r²SCAN run on Li₂MgH₄ in I4/mmm, tetragonal finished: volume = 10.2 Å³/atom
WC run on MoNi2 in P6/mmm (remark: without LO-TO splitting) finished: highest zone-center phonon = 335 cm-1
optPBE-vdW run on Rb₂InScS₄ in P2/m, monoclinic finished: formation energy = -1.46 eV/atom
r2SCAN+D4 run on K₂LiAgThO₄ in Cm, monoclinic finished: formation energy = -2.19 eV/atom
WC run on Cs₂RbMg₃H₉ in R-3m, rhombohedral finished: volume = 15.8 Å³/atom
optB88-vdW run on Nb₂PtAu in P4/mmm, tetragonal finished: formation energy = -0.35 eV/atom
Stillinger-Weber (force field) run on Hg₆ZnS₂Se₅ in R3m, rhombohedral, [0001]–[1-100] shear strain: +1.12% finished: lowest optical phonon at the zone centre (negative if imaginary) = 19.69 cm⁻¹
r²SCAN run on PdAlTe₄ in C2/m, monoclinic, biaxially strained by -0.8% in the (001) plane finished: density of states within about 0.2 eV of the Fermi level = 0.429 states/eV per atom
PBEsol run on Al2CO in P-4m2 finished: formation energy = -1.27 eV/atom
r2SCAN+D4 run on CsK₂AsO₄ in I-42m, tetragonal (remark: without LO-TO splitting) finished: highest zone-center phonon = 792 cm-1
r2SCAN+D4 run on Li2MgZnN2 in R3m, +3% shear strain between [11-20] and [1-100] finished: static dielectric constant = 11.8
SevenNet-l3i5 (machine-learned potential) run on ScPt2Si2 in I4/mmm, on the lattice of ScNi2Si2 (remark: without LO-TO splitting) finished: highest zone-center phonon = 749 cm-1